| compound | theory | remark | d_min(adatom–Cu) at the lowest-energy adsorption site [Å] | height above the topmost atom of the clean surface at the most stable adsorption site [Å] | net Bader charge at the lowest-energy adsorption site [e] | absolute Hirshfeld spin moment of the adatom at its most stable site [Bohr magnetons] |
|---|---|---|---|---|---|---|
| single copper adatom on copper (111) with germanium on a quarter of the top-layer lattice sites | r2SCAN+rVV10 | the added element's arrangement is assumed | 2.36 | 1.65 | 0.08 | 0.00 |